silicon, substitutional Zn atom next to F in an interstitial position, charge 0, spin 1/2, about Cs symmetry, nucleus: Si with 4 Si at 2.35 to 2.36 Å, 6.09 Å from the atom with the most spin, mean of 2 alike | r2SCAN on HSE06 geometries (remark: the isotropic part lacks core polarization) | isotropic HFCC of ²⁹Si -11.6 MHz | silicon-29 dipolar hyperfine coupling constant (A∥ − A$_{iso}$)/2 -3.58 MHz